Computed values

Formula & Symmetry & Method & Formation energy [eV/atom] \\
\hline
orthorhombic NbAu intermetallic & Pmma & r2SCAN+SOC & -0.18 \\
rhombohedral STe$_{4}$Zn$_{5}$ & R3m & HSE06 hybrid DFT & -0.64 \\